First-principles data

## α-cristobalite SiO₂(101) surface with 4.9 single silanol groups per nm², band of the Si-O stretch of O bonded to Hf and Si (mixed with the Hf-O stretch of O bonded to Hf and Si; one mode per cell) at the reacting site before the step O-HfI3* + H2S → O-HfI2(SH)* + HI (earlier: HfI4 binds at O-H and loses I as HI), cell covering 1.6 square nanometres
rev-vdW-DF2 results
average length of the bonds undergoing the stretching vibration: 1.633 Å